Relaxed structures from a DFT study of a neutral In atom on Si's site in clean Si(001)-2×1, strained by +1.5% in its plane

They can include metastable forms and reference structures, such as a clean host or a free molecule. Learned potentials proposed many of the starting structures, and made any amorphous part.

A slab (H32InSi223, net moment 0.1 μB), relaxed in r2SCAN+rVV10 with the first 64 atoms held:
256
Lattice="15.6054 0 0 0 15.6054 0 0 0 30" pbc="T T F"
H 1.144 1.951 6
H 2.758 1.951 6
H 5.045 1.951 6
H 6.659 1.951 6
H 8.946 1.951 6
H 10.56 1.951 6
H 12.848 1.951 6
H 14.462 1.951 6
H 1.144 5.852 6
H 2.758 5.852 6
H 5.045 5.852 6
H 6.659 5.852 6
H 8.946 5.852 6
H 10.56 5.852 6
H 12.848 5.852 6
H 14.462 5.852 6
H 1.144 9.753 6
H 2.758 9.753 6
H 5.045 9.753 6
H 6.659 9.753 6
H 8.946 9.753 6
H 10.56 9.753 6
H 12.848 9.753 6
H 14.462 9.753 6
H 1.144 13.655 6
H 2.758 13.655 6
H 5.045 13.655 6
H 6.659 13.655 6
H 8.946 13.655 6
H 10.56 13.655 6
H 12.848 13.655 6
H 14.462 13.655 6
Si 0 1.951 6.955
Si 3.901 1.951 6.955
Si 7.803 1.951 6.955
Si 11.704 1.951 6.955
Si 0 5.852 6.955
Si 3.901 5.852 6.955
Si 7.803 5.852 6.955
Si 11.704 5.852 6.955
Si 0 9.753 6.955
Si 3.901 9.753 6.955
Si 7.803 9.753 6.955
Si 11.704 9.753 6.955
Si 0 13.655 6.955
Si 3.901 13.655 6.955
Si 7.803 13.655 6.955
Si 11.704 13.655 6.955
Si 0 0 8.3
Si 3.901 0 8.3
Si 7.803 0 8.3
Si 11.704 0 8.3
Si 0 3.901 8.3
Si 3.901 3.901 8.3
Si 7.803 3.901 8.3
Si 11.704 3.901 8.3
Si 0 7.803 8.3
Si 3.901 7.803 8.3
Si 7.803 7.803 8.3
Si 11.704 7.803 8.3
Si 0 11.704 8.3
Si 3.901 11.704 8.3
Si 7.803 11.704 8.3
Si 11.704 11.704 8.3
Si 1.95 0.001 9.64
Si 5.852 0.001 9.646
Si 9.753 0 9.64
Si 13.655 0.002 9.644
Si 1.951 3.902 9.639
Si 5.852 3.902 9.646
Si 9.754 3.902 9.639
Si 13.655 3.902 9.646
Si 1.95 7.802 9.639
Si 5.852 7.802 9.646
Si 9.753 7.802 9.639
Si 13.655 7.802 9.646
Si 1.951 11.703 9.639
Si 5.852 11.703 9.646
Si 9.754 11.703 9.64
Si 13.655 11.702 9.644
Si 1.951 1.951 10.98
Si 5.852 1.952 10.992
Si 9.753 1.951 10.98
Si 13.654 1.952 10.993
Si 1.951 5.852 10.981
Si 5.852 5.852 10.993
Si 9.753 5.852 10.981
Si 13.655 5.852 10.993
Si 1.951 9.753 10.98
Si 5.852 9.752 10.992
Si 9.753 9.753 10.981
Si 13.655 9.752 10.993
Si 1.95 13.655 10.979
Si 5.852 13.655 10.989
Si 9.754 13.655 10.98
Si 13.655 13.655 10.984
Si 0.007 1.953 12.33
Si 3.895 1.953 12.33
Si 7.809 1.952 12.33
Si 11.696 1.953 12.33
Si 0.007 5.852 12.33
Si 3.894 5.853 12.331
Si 7.81 5.851 12.331
Si 11.697 5.853 12.33
Si 0.008 9.751 12.33
Si 3.895 9.751 12.33
Si 7.809 9.751 12.33
Si 11.697 9.751 12.33
Si 0.002 13.654 12.323
Si 3.895 13.655 12.327
Si 7.809 13.654 12.327
Si 11.702 13.655 12.323
Si 3.895 0.001 13.67
Si 7.815 0 13.67
Si 0.008 3.903 13.677
Si 3.888 3.903 13.676
Si 7.809 3.902 13.677
Si 11.688 3.903 13.676
Si 0.016 7.801 13.676
Si 3.895 7.802 13.677
Si 7.816 7.801 13.676
Si 11.696 7.801 13.677
Si 0.005 11.706 13.668
Si 3.889 11.704 13.671
Si 7.809 11.703 13.67
Si 11.694 11.706 13.667
Si 0.01 15.603 13.667
Si 11.7 15.604 13.668
Si 5.856 0.002 14.994
Si 13.659 0.005 14.993
Si 1.949 3.904 15.045
Si 5.846 3.904 14.999
Si 9.748 3.903 15.045
Si 13.649 3.904 14.995
Si 1.956 7.801 15.045
Si 5.857 7.8 14.999
Si 9.755 7.8 15.045
Si 13.661 7.8 14.995
Si 1.944 11.71 15.031
Si 5.848 11.702 14.994
Si 9.753 11.707 15.029
Si 13.651 11.699 14.993
Si 1.951 15.602 15.029
Si 9.76 15.6 15.031
Si 5.849 1.952 16.329
Si 13.655 1.956 16.333
Si 5.852 5.852 16.338
Si 13.655 5.852 16.332
Si 13.655 9.748 16.333
Si 5.855 9.752 16.33
Si 5.852 13.655 16.326
Si 13.655 13.655 16.319
Si 1.945 1.941 16.383
Si 9.759 1.94 16.383
Si 1.959 5.853 16.407
Si 9.745 5.851 16.407
Si 1.945 9.764 16.383
Si 9.76 9.763 16.383
Si 1.958 13.657 16.388
Si 9.746 13.652 16.388
Si 3.921 1.944 17.694
Si 7.779 1.942 17.689
Si 11.735 1.954 17.706
Si 15.574 1.959 17.707
Si 3.944 5.852 17.727
Si 7.76 5.852 17.727
Si 11.738 5.852 17.709
Si 15.571 5.852 17.709
Si 11.735 9.745 17.707
Si 3.925 9.762 17.69
Si 7.784 9.76 17.694
Si 15.574 9.75 17.707
Si 11.734 13.65 17.688
Si 3.942 13.659 17.709
Si 7.762 13.65 17.709
Si 15.576 13.659 17.689
Si 15.536 0.001 19.035
Si 3.97 3.876 19.046
Si 7.773 3.874 19.042
Si 3.932 7.83 19.044
Si 7.734 7.828 19.046
Si 3.985 11.706 19.047
Si 11.773 11.704 19.035
Si 15.582 11.714 19.033
Si 7.72 15.604 19.046
Si 11.727 15.596 19.032
Si 3.94 0.005 19.058
Si 11.77 3.906 19.056
Si 15.59 3.908 19.063
Si 11.719 7.797 19.062
Si 15.539 7.798 19.057
Si 7.764 11.699 19.058
Si 1.923 0.006 20.275
Si 1.989 3.929 20.315
Si 9.774 3.903 20.296
Si 1.93 7.801 20.297
Si 9.715 7.775 20.315
Si 1.984 11.712 20.265
Si 9.78 11.698 20.276
Si 9.72 15.597 20.264
Si 5.877 3.795 20.455
Si 13.685 3.897 20.498
Si 13.624 7.808 20.498
Si 5.828 7.91 20.454
Si 5.875 11.722 20.53
Si 13.685 11.721 20.472
Si 5.83 15.587 20.529
Si 13.624 15.588 20.472
Si 9.763 1.937 21.578
Si 1.926 1.963 21.601
Si 9.778 9.741 21.6
Si 1.941 9.766 21.579
Si 9.751 13.65 21.581
Si 1.953 13.66 21.582
Si 9.782 5.836 21.672
Si 1.924 5.867 21.674
Si 5.883 1.925 21.901
Si 13.641 1.918 21.852
Si 13.653 5.852 21.883
Si 5.825 9.779 21.903
Si 13.666 9.785 21.853
Si 5.853 13.655 21.914
Si 13.654 13.655 21.878
In 5.857 5.853 21.98
Si 0.063 1.813 23.091
Si 7.964 1.871 23.139
Si 3.794 1.98 23.112
Si 11.612 2.024 23.094
Si 11.649 5.72 23.136
Si 0.052 5.984 23.135
Si 0.091 9.681 23.094
Si 7.914 9.72 23.114
Si 3.743 9.833 23.139
Si 11.638 9.89 23.092
Si 3.781 13.529 23.133
Si 11.593 13.563 23.102
Si 0.109 13.746 23.101
Si 7.925 13.781 23.133
Si 3.685 5.826 23.308
Si 8.026 5.885 23.31
Si 0.993 11.708 23.838
Si 8.837 11.75 23.84
Si 2.867 15.559 23.84
Si 10.711 15.602 23.837
Si 0.702 3.879 23.941
Si 8.957 3.861 23.946
Si 2.747 7.846 23.947
Si 10.99 7.824 23.94
Si 2.959 3.85 24.296
Si 8.738 7.856 24.32
Si 11.062 11.721 24.513
Si 0.641 15.588 24.512
Si 8.492 0.013 24.552
Si 11.194 3.846 24.557
Si 0.509 7.858 24.556
Si 3.212 11.692 24.551

A slab (H32InSi223, net moment 1 μB), relaxed in r2SCAN+rVV10 with the first 64 atoms held:
256
Lattice="15.6054 0 0 0 15.6054 0 0 0 30" pbc="T T F"
H 1.144 1.951 6
H 2.758 1.951 6
H 5.045 1.951 6
H 6.659 1.951 6
H 8.946 1.951 6
H 10.56 1.951 6
H 12.848 1.951 6
H 14.462 1.951 6
H 1.144 5.852 6
H 2.758 5.852 6
H 5.045 5.852 6
H 6.659 5.852 6
H 8.946 5.852 6
H 10.56 5.852 6
H 12.848 5.852 6
H 14.462 5.852 6
H 1.144 9.753 6
H 2.758 9.753 6
H 5.045 9.753 6
H 6.659 9.753 6
H 8.946 9.753 6
H 10.56 9.753 6
H 12.848 9.753 6
H 14.462 9.753 6
H 1.144 13.655 6
H 2.758 13.655 6
H 5.045 13.655 6
H 6.659 13.655 6
H 8.946 13.655 6
H 10.56 13.655 6
H 12.848 13.655 6
H 14.462 13.655 6
Si 0 1.951 6.955
Si 3.901 1.951 6.955
Si 7.803 1.951 6.955
Si 11.704 1.951 6.955
Si 0 5.852 6.955
Si 3.901 5.852 6.955
Si 7.803 5.852 6.955
Si 11.704 5.852 6.955
Si 0 9.753 6.955
Si 3.901 9.753 6.955
Si 7.803 9.753 6.955
Si 11.704 9.753 6.955
Si 0 13.655 6.955
Si 3.901 13.655 6.955
Si 7.803 13.655 6.955
Si 11.704 13.655 6.955
Si 0 0 8.3
Si 3.901 0 8.3
Si 7.803 0 8.3
Si 11.704 0 8.3
Si 0 3.901 8.3
Si 3.901 3.901 8.3
Si 7.803 3.901 8.3
Si 11.704 3.901 8.3
Si 0 7.803 8.3
Si 3.901 7.803 8.3
Si 7.803 7.803 8.3
Si 11.704 7.803 8.3
Si 0 11.704 8.3
Si 3.901 11.704 8.3
Si 7.803 11.704 8.3
Si 11.704 11.704 8.3
Si 1.951 0.002 9.637
Si 5.852 0 9.647
Si 9.754 0.001 9.638
Si 13.655 0 9.647
Si 1.95 3.902 9.638
Si 5.852 3.902 9.646
Si 9.753 3.902 9.639
Si 13.654 3.902 9.646
Si 1.951 7.802 9.638
Si 5.852 7.802 9.647
Si 9.754 7.802 9.639
Si 13.655 7.802 9.647
Si 1.95 11.703 9.638
Si 5.852 11.704 9.647
Si 9.753 11.704 9.639
Si 13.655 11.704 9.647
Si 1.951 1.952 10.978
Si 5.852 1.951 10.993
Si 9.753 1.951 10.979
Si 13.654 1.951 10.993
Si 1.951 5.851 10.979
Si 5.852 5.852 10.994
Si 9.753 5.852 10.979
Si 13.654 5.852 10.994
Si 1.95 9.752 10.978
Si 5.852 9.753 10.993
Si 9.753 9.753 10.979
Si 13.655 9.753 10.993
Si 1.951 13.657 10.974
Si 5.852 13.655 10.993
Si 9.753 13.655 10.978
Si 13.654 13.655 10.993
Si 0.009 1.952 12.328
Si 3.893 1.953 12.329
Si 7.811 1.951 12.33
Si 11.695 1.952 12.33
Si 0.009 5.851 12.329
Si 3.892 5.851 12.329
Si 7.812 5.851 12.331
Si 11.695 5.851 12.331
Si 0.008 9.751 12.33
Si 3.892 9.751 12.329
Si 7.811 9.751 12.33
Si 11.696 9.753 12.33
Si 0.012 13.658 12.325
Si 3.89 13.655 12.326
Si 7.813 13.655 12.329
Si 11.694 13.656 12.329
Si 0.009 0.002 13.671
Si 3.883 0.001 13.669
Si 7.812 0.001 13.674
Si 11.686 0.002 13.673
Si 0.015 3.9 13.674
Si 3.893 3.902 13.675
Si 7.819 3.901 13.675
Si 11.694 3.902 13.676
Si 0.009 7.799 13.675
Si 3.887 7.801 13.674
Si 7.812 7.801 13.676
Si 11.687 7.802 13.674
Si 0.021 11.707 13.666
Si 3.889 11.704 13.669
Si 7.82 11.703 13.671
Si 11.695 11.705 13.672
Si 1.946 0.001 15.043
Si 5.844 -0.002 14.985
Si 9.749 0.004 15.047
Si 13.649 0.005 14.986
Si 1.953 3.899 15.045
Si 5.858 3.902 14.991
Si 9.757 3.901 15.049
Si 13.659 3.901 14.993
Si 1.948 7.799 15.045
Si 5.848 7.8 14.992
Si 9.75 7.802 15.048
Si 13.649 7.8 14.991
Si 1.955 11.7 15.044
Si 5.853 11.705 14.98
Si 9.758 11.702 15.045
Si 13.667 11.713 14.978
Si 5.848 1.947 16.317
Si 13.649 1.951 16.326
Si 5.858 5.849 16.329
Si 13.649 5.85 16.329
Si 5.85 9.758 16.314
Si 13.667 9.764 16.303
Si 5.847 13.652 16.314
Si 13.657 13.661 16.315
Si 1.948 1.949 16.402
Si 9.751 1.954 16.41
Si 1.951 5.848 16.401
Si 9.753 5.851 16.406
Si 1.953 9.747 16.403
Si 9.756 9.752 16.404
Si 1.95 13.654 16.395
Si 9.753 13.656 16.397
Si 3.943 1.944 17.704
Si 15.559 1.947 17.705
Si 7.751 1.951 17.706
Si 11.743 1.958 17.718
Si 3.944 5.842 17.705
Si 11.74 5.849 17.717
Si 7.768 5.852 17.718
Si 15.563 5.851 17.705
Si 3.948 9.746 17.704
Si 7.753 9.754 17.699
Si 11.768 9.767 17.685
Si 15.563 9.75 17.702
Si 3.94 13.649 17.699
Si 7.756 13.653 17.694
Si 11.749 13.664 17.696
Si 15.565 13.658 17.7
Si 15.516 3.9 19.045
Si 3.997 7.791 19.045
Si 11.81 7.822 19.023
Si 3.936 11.699 19.044
Si 7.724 11.706 19.04
Si 11.75 11.714 19.035
Si 15.527 11.705 19.038
Si 3.98 15.598 19.044
Si 7.753 15.598 19.042
Si 11.774 0.001 19.053
Si 3.936 3.892 19.054
Si 7.715 3.899 19.058
Si 11.721 3.905 19.079
Si 7.778 7.812 19.052
Si 15.573 7.799 19.053
Si 15.565 15.603 19.053
Si 9.818 7.931 20.204
Si 9.736 11.754 20.248
Si 9.699 3.814 20.282
Si 1.914 3.889 20.258
Si 1.991 7.805 20.257
Si 1.919 11.701 20.261
Si 1.98 15.602 20.265
Si 9.76 15.582 20.262
Si 5.82 3.888 20.529
Si 13.626 3.891 20.524
Si 5.889 7.785 20.525
Si 13.682 7.795 20.522
Si 5.824 11.7 20.503
Si 13.633 11.711 20.502
Si 5.873 15.593 20.512
Si 13.675 15.6 20.516
Si 9.751 9.825 21.531
Si 1.944 1.945 21.583
Si 9.739 1.89 21.576
Si 1.955 5.847 21.553
Si 1.958 9.751 21.578
Si 1.948 13.65 21.576
Si 9.746 13.661 21.587
In 9.772 5.933 21.776
Si 5.847 1.931 21.911
Si 13.648 1.943 21.909
Si 5.789 5.833 21.938
Si 13.731 5.836 21.927
Si 5.847 9.746 21.887
Si 13.679 9.758 21.887
Si 5.85 13.642 21.905
Si 13.651 13.649 21.909
Si 7.94 9.791 23.043
Si 3.775 1.837 23.123
Si 11.559 1.865 23.085
Si 0.114 2.045 23.124
Si 7.917 1.992 23.128
Si 0.178 5.738 23.11
Si 3.732 5.947 23.112
Si 3.788 9.649 23.119
Si 11.595 9.711 23.063
Si 0.131 9.857 23.121
Si 0.121 13.548 23.117
Si 7.916 13.505 23.123
Si 3.777 13.749 23.114
Si 11.577 13.767 23.123
Si 7.633 5.676 23.436
Si 11.922 5.831 23.473
Si 1.013 7.806 23.846
Si 2.903 11.698 23.846
Si 10.674 11.719 23.842
Si 0.998 15.599 23.849
Si 8.802 15.555 23.846
Si 2.888 3.884 23.853
Si 10.767 3.923 23.921
Si 8.572 7.684 23.918
Si 10.905 7.771 24.232
Si 11.027 0.017 24.534
Si 0.668 3.89 24.54
Si 3.233 7.801 24.531
Si 8.451 11.628 24.515
Si 0.677 11.704 24.535
Si 3.224 15.594 24.533
Si 8.484 3.804 24.593

A slab (H32InSi223, net moment 1 μB), relaxed in r2SCAN+rVV10 with the first 64 atoms held:
256
Lattice="15.6054 0 0 0 15.6054 0 0 0 30" pbc="T T F"
H 1.144 1.951 6
H 2.758 1.951 6
H 5.045 1.951 6
H 6.659 1.951 6
H 8.946 1.951 6
H 10.56 1.951 6
H 12.848 1.951 6
H 14.462 1.951 6
H 1.144 5.852 6
H 2.758 5.852 6
H 5.045 5.852 6
H 6.659 5.852 6
H 8.946 5.852 6
H 10.56 5.852 6
H 12.848 5.852 6
H 14.462 5.852 6
H 1.144 9.753 6
H 2.758 9.753 6
H 5.045 9.753 6
H 6.659 9.753 6
H 8.946 9.753 6
H 10.56 9.753 6
H 12.848 9.753 6
H 14.462 9.753 6
H 1.144 13.655 6
H 2.758 13.655 6
H 5.045 13.655 6
H 6.659 13.655 6
H 8.946 13.655 6
H 10.56 13.655 6
H 12.848 13.655 6
H 14.462 13.655 6
Si 0 1.951 6.955
Si 3.901 1.951 6.955
Si 7.803 1.951 6.955
Si 11.704 1.951 6.955
Si 0 5.852 6.955
Si 3.901 5.852 6.955
Si 7.803 5.852 6.955
Si 11.704 5.852 6.955
Si 0 9.753 6.955
Si 3.901 9.753 6.955
Si 7.803 9.753 6.955
Si 11.704 9.753 6.955
Si 0 13.655 6.955
Si 3.901 13.655 6.955
Si 7.803 13.655 6.955
Si 11.704 13.655 6.955
Si 0 0 8.3
Si 3.901 0 8.3
Si 7.803 0 8.3
Si 11.704 0 8.3
Si 0 3.901 8.3
Si 3.901 3.901 8.3
Si 7.803 3.901 8.3
Si 11.704 3.901 8.3
Si 0 7.803 8.3
Si 3.901 7.803 8.3
Si 7.803 7.803 8.3
Si 11.704 7.803 8.3
Si 0 11.704 8.3
Si 3.901 11.704 8.3
Si 7.803 11.704 8.3
Si 11.704 11.704 8.3
Si 1.95 0.002 9.637
Si 5.852 0 9.647
Si 9.753 0.001 9.638
Si 13.655 0 9.647
Si 1.951 3.902 9.638
Si 5.852 3.901 9.646
Si 9.754 3.902 9.639
Si 13.655 3.901 9.646
Si 1.951 7.802 9.638
Si 5.852 7.802 9.647
Si 9.753 7.802 9.639
Si 13.655 7.802 9.647
Si 1.951 11.703 9.638
Si 5.852 11.704 9.647
Si 9.754 11.704 9.639
Si 13.655 11.704 9.647
Si 1.95 1.952 10.978
Si 5.853 1.951 10.993
Si 9.753 1.951 10.979
Si 13.654 1.951 10.993
Si 1.951 5.852 10.979
Si 5.852 5.851 10.994
Si 9.753 5.852 10.979
Si 13.654 5.851 10.994
Si 1.951 9.752 10.978
Si 5.852 9.753 10.993
Si 9.753 9.753 10.979
Si 13.654 9.753 10.993
Si 1.95 13.657 10.974
Si 5.852 13.655 10.993
Si 9.753 13.655 10.978
Si 13.654 13.655 10.993
Si 0.008 1.952 12.329
Si 3.893 1.952 12.328
Si 7.812 1.952 12.33
Si 11.695 1.951 12.33
Si 0.009 5.851 12.329
Si 3.893 5.851 12.329
Si 7.812 5.851 12.331
Si 11.695 5.852 12.331
Si 0.009 9.751 12.329
Si 3.893 9.752 12.33
Si 7.811 9.753 12.33
Si 11.695 9.752 12.33
Si 0.011 13.655 12.326
Si 3.89 13.658 12.325
Si 7.812 13.655 12.329
Si 11.694 13.656 12.329
Si 0.018 0 13.669
Si 3.892 0.003 13.671
Si 7.821 0.001 13.673
Si 11.694 0.001 13.674
Si 0.009 3.901 13.675
Si 3.887 3.901 13.674
Si 7.813 3.901 13.676
Si 11.687 3.901 13.675
Si 0.015 7.8 13.674
Si 3.893 7.8 13.675
Si 7.819 7.801 13.674
Si 11.694 7.802 13.676
Si 0.012 11.704 13.668
Si 3.88 11.708 13.665
Si 7.812 11.704 13.673
Si 11.687 11.704 13.671
Si 1.955 0 15.042
Si 5.857 0.005 14.986
Si 9.758 0.004 15.048
Si 13.662 -0.001 14.985
Si 1.948 3.898 15.045
Si 5.848 3.901 14.993
Si 9.75 3.901 15.049
Si 13.649 3.902 14.991
Si 1.954 7.798 15.045
Si 5.858 7.801 14.991
Si 9.757 7.801 15.048
Si 13.659 7.8 14.992
Si 1.947 11.7 15.044
Si 5.84 11.714 14.978
Si 9.749 11.702 15.045
Si 13.654 11.706 14.98
Si 13.658 1.948 16.317
Si 5.857 1.951 16.325
Si 13.649 5.85 16.329
Si 5.857 5.85 16.328
Si 5.84 9.765 16.303
Si 13.657 9.759 16.313
Si 5.849 13.661 16.316
Si 13.659 13.652 16.314
Si 1.952 1.949 16.402
Si 9.756 1.954 16.41
Si 1.95 5.848 16.401
Si 9.753 5.851 16.406
Si 1.948 9.747 16.402
Si 9.751 9.751 16.404
Si 1.951 13.654 16.395
Si 9.754 13.655 16.398
Si 3.947 1.946 17.705
Si 11.755 1.95 17.707
Si 15.563 1.944 17.704
Si 7.763 1.958 17.718
Si 3.943 5.849 17.705
Si 7.766 5.85 17.716
Si 15.563 5.842 17.705
Si 11.739 5.852 17.718
Si 3.944 9.749 17.702
Si 15.559 9.746 17.704
Si 7.739 9.767 17.685
Si 11.755 9.753 17.698
Si 15.567 13.649 17.7
Si 3.941 13.657 17.7
Si 7.758 13.664 17.697
Si 11.751 13.652 17.695
Si 3.99 3.898 19.045
Si 7.697 7.822 19.022
Si 15.51 7.79 19.046
Si 3.98 11.704 19.037
Si 7.758 11.714 19.036
Si 11.783 11.705 19.04
Si 15.571 11.699 19.045
Si 11.754 15.598 19.043
Si 15.527 15.598 19.044
Si 7.732 0.002 19.053
Si 7.785 3.905 19.078
Si 11.792 3.898 19.059
Si 15.57 3.891 19.053
Si 3.935 7.798 19.052
Si 11.73 7.812 19.05
Si 3.941 15.603 19.053
Si 9.69 7.936 20.201
Si 9.772 11.759 20.249
Si 9.806 3.82 20.282
Si 1.986 3.888 20.258
Si 1.911 7.804 20.256
Si 1.983 11.701 20.261
Si 1.921 15.602 20.266
Si 9.746 15.588 20.262
Si 5.881 3.89 20.523
Si 13.687 3.887 20.53
Si 5.825 7.793 20.522
Si 13.618 7.783 20.526
Si 5.874 11.71 20.501
Si 13.683 11.699 20.504
Si 5.832 15.599 20.516
Si 13.634 15.592 20.513
Si 9.757 9.828 21.531
Si 1.955 1.946 21.585
Si 9.768 1.896 21.578
Si 1.946 5.847 21.551
Si 1.946 9.75 21.577
Si 1.953 13.65 21.577
Si 9.762 13.667 21.588
In 9.741 5.941 21.773
Si 5.859 1.942 21.91
Si 13.659 1.931 21.913
Si 5.776 5.834 21.927
Si 13.717 5.831 21.939
Si 13.661 9.744 21.887
Si 5.827 9.756 21.886
Si 5.856 13.648 21.908
Si 13.657 13.641 21.905
Si 11.569 9.785 23.042
Si 0.124 1.835 23.127
Si 7.948 1.863 23.087
Si 3.787 2.046 23.122
Si 11.588 1.993 23.13
Si 3.723 5.737 23.109
Si 0.17 5.945 23.11
Si 0.116 9.645 23.117
Si 7.911 9.706 23.061
Si 3.771 9.856 23.121
Si 3.781 13.547 23.117
Si 11.592 13.505 23.125
Si 0.124 13.746 23.115
Si 7.929 13.76 23.122
Si 11.872 5.661 23.434
Si 7.586 5.818 23.471
Si 2.888 7.805 23.846
Si 1 11.695 23.846
Si 8.831 11.711 23.842
Si 2.905 15.599 23.848
Si 10.708 15.553 23.848
Si 1.014 3.881 23.854
Si 8.748 3.915 23.923
Si 10.939 7.675 23.915
Si 8.607 7.76 24.214
Si 8.482 0.011 24.528
Si 3.234 3.89 24.541
Si 0.669 7.798 24.531
Si 11.052 11.624 24.509
Si 3.225 11.703 24.536
Si 0.68 15.591 24.533
Si 11.029 3.796 24.613
